Formula  Symmetry  Method  Volume per atom [Å³/atom]
TlCuZn12S14  P1, no. 1  r2SCANh  19.9
Hf9PdZn3Pb  P63/mmc  r2SCAN+rVV10  20.3
NaGe2  C2/m  DFT (r2SCAN)  23.7
CeZnZr3N6  Cmc21, no. 36  DFT (r2SCAN)  12.8